Computed values

At the r²SCAN level, NiPd4In5 [P4/mmm] shows a 5p-projected electron count per In site in the occupied bands of 2.1 and a normalized first moment of the occupied In 5p projected density of states about E_F of -3.97 eV.